Computed values

trigonal Mg2Al7 (space group No. 162)
functional: r2SCAN
average net Bader charge per Mg atom: 1.50 e
average net Bader charge per Al atom: -0.43 e

cubic ScHfFe4 (space group No. 216)
functional: r2SCAN
average net Bader charge per Sc atom: 1.44 e
average net Bader charge per Hf atom: 1.23 e
average net Bader charge per Fe atom: -0.67 e

monoclinic Na4PbPd3O8 (space group No. 12)
functional: r2SCAN
average net Bader charge per Na atom: 0.87 e
average net Bader charge per Pb atom: 2.03 e
average net Bader charge per Pd atom: 1.03 e
average net Bader charge per O atom: -1.08 e

monoclinic C14H4N4O2S2 (space group No. 14)
functional: r²SCAN+rVV10
average net Bader charge per C atom: 0.29 e
average net Bader charge per H atom: 0.13 e
average net Bader charge per O atom: -1.15 e
average net Bader charge per N atom: -1.34 e
average net Bader charge per S atom: 1.56 e

rhombohedral K3Na3CdBr8 (space group No. 166)
functional: r²SCAN+rVV10
average net Bader charge per K atom: 0.83 e
average net Bader charge per Na atom: 0.88 e
average net Bader charge per Cd atom: 1.09 e
average net Bader charge per Br atom: -0.78 e

La3YS4 (space group Cmmm)
functional: r2SCAN
average net Bader charge per La atom: 1.54 e
average net Bader charge per Y atom: 1.81 e
average net Bader charge per S atom: -1.61 e

cubic YMg2In (space group No. 216)
functional: r2SCAN
average net Bader charge per Y atom: 1.15 e
average net Bader charge per Mg atom: 0.70 e
average net Bader charge per In atom: -2.55 e

orthorhombic HfRh6Al5 (space group No. 65)
functional: r2SCAN
average net Bader charge per Hf atom: 1.72 e
average net Bader charge per Rh atom: -1.92 e
average net Bader charge per Al atom: 1.96 e

tetragonal Ba2MgPt4Ga3 (space group No. 115)
functional: r2SCAN
average net Bader charge per Ba atom: 1.29 e
average net Bader charge per Mg atom: 1.53 e
average net Bader charge per Pt atom: -1.34 e
average net Bader charge per Ga atom: 0.42 e

monoclinic Zr2Au6Zn (space group No. 12)
functional: r2SCAN
average net Bader charge per Zr atom: 1.84 e
average net Bader charge per Au atom: -0.71 e
average net Bader charge per Zn atom: 0.59 e

tetragonal Y2Au4InAl3 (space group No. 115)
functional: r2SCAN
average net Bader charge per Y atom: 1.79 e
average net Bader charge per Au atom: -2.17 e
average net Bader charge per In atom: 0.28 e
average net Bader charge per Al atom: 1.60 e

orthorhombic CaBi2O5 (space group No. 63)
functional: r2SCAN
average net Bader charge per Ca atom: 1.62 e
average net Bader charge per Bi atom: 2.21 e
average net Bader charge per O atom: -1.21 e

Ca6Pb2N (space group Fm-3m)
functional: r2SCAN
average net Bader charge per Ca atom: 1.28 e
average net Bader charge per Pb atom: -2.57 e
average net Bader charge per N atom: -2.04 e

Zr2NiBi (space group P21/m)
functional: r2SCAN
average net Bader charge per Zr atom: 1.38 e
average net Bader charge per Ni atom: -1.53 e
average net Bader charge per Bi atom: -1.23 e

trigonal CaMg2RuH8 (space group No. 164)
functional: r2SCAN
average net Bader charge per Ca atom: 1.56 e
average net Bader charge per Mg atom: 1.68 e
average net Bader charge per Ru atom: -0.34 e
average net Bader charge per H atom: -0.57 e

orthorhombic Sc4RhCu3 (space group No. 47)
functional: r2SCAN
average net Bader charge per Sc atom: 1.52 e
average net Bader charge per Rh atom: -1.87 e
average net Bader charge per Cu atom: -1.40 e